Computed values

noncrystalline SiO2 with a mixed termination of Me3SiO (2.1 per nm²) and OH (2.1 per nm²), etch step (*O)3Si(OH) + HF(g) + H2O(g) → (*O)3SiF + H2O(g) + H2O(g) (HF replacing OH, with H2O as the proton's relay), initial coordination shell of the reacting Si: 4 O at 1.60, 1.61, 1.62 and 1.65 Å, scissile bond 1.62 Å, supercell area 1.45 nm²
functional: transition-state theory on HSE06-D3(BJ)//r2SCAN+rVV10 with a CCSD(T) cluster correction
remark: r2SCAN+rVV10 missed its lab check on barriers; one patch of a glass that a learned potential made; one site of one small amorphous model; the products lie above the transition state
base-10 logarithm of the first-order rate constant in s⁻¹ for reaction of the adsorbed reactant at 25 °C: -4.8
base-10 logarithm of the first-order rate constant in s⁻¹ for reaction of the adsorbed reactant at 250 °C: 2.0
base-10 logarithm of the first-order rate constant in s⁻¹ for reaction of the adsorbed reactant at 600 °C: 5.6

indium replacing one molybdenum atom 1.2 Å beneath the silicon-terminated (10-11) face of hexagonal MoSi2, structural relaxation displaces indium from the site
functional: rev-vdW-DF2
In height above the topmost atoms of the clean surface: 0.06 Å
Δr(In) relative to the lattice site: 1.38 Å
closest indium–silicon contact distance: 2.73 Å
closest indium–molybdenum contact distance: 3.13 Å
In Bader charge: 0.36 e
maximum atomic displacement d_max in the host: 0.44 Å

Rh(111) slab, initially bare, with F surface coverage of 16.1 atoms per square nanometre, in-plane supercell area: 0.75 nm2
functional: r2SCAN+rVV10
remark: a rebuilt layer, which a real surface needn't reach; from a provisional projection; r2SCAN+rVV10's magnetism here may be an artefact
arithmetic mean of the F-Rh ICOHP over added F atoms bonded to 2 Rh: -2.36 eV
ICOBI bond index of the F–Rh bonds, averaged over added F with Rh coordination number 2: 0.29

amorphous In-Ga-Zn oxide (In:Ga:Zn = 1:4:1), O atom (bonded to 1 In and 3 Ga; 3.68 Å from the defect) at interstitial H (charge +1; as a hydroxyl; nearest metals Ga at 2.4 Å, In at 2.8 Å, Ga at 2.8 Å, Ga at 3.0 Å and In at 3.1 Å)
functional: r²SCAN
remark: not checked against measurements; a learned potential made the glass; without the cell's charged background, about 0.2 eV higher per unit of positive charge; with the core hole its sign may differ
O 1s XPS binding energy shift (initial-state approximation) referenced to the mean of all O sites in the defect-free film: 0.11 eV
O 1s binding energy shift without final-state effects, relative to the same atom in the absence of the defect: 0.14 eV